| compound | system | theory | remark | off-normal exit angle of the reflected H projectile [degrees] | scattering angle of reflected H relative to the incident direction [degrees] |
|---|---|---|---|---|---|
| a-Si3N4 with F and NH after structural rearrangement | one impact of a neutral 5 eV H atom, 0° incidence (along the normal), aimed 0.1 Å from the top Si atom, passing an F 0.6 Å above the top at 0.69 Å and an Si 0.8 Å below the top at 0.10 Å, slab temperature 0 K | r²SCAN molecular dynamics | not checked against measurements; one trajectory, not a mean; a learned potential made the glass | 67 | 113 |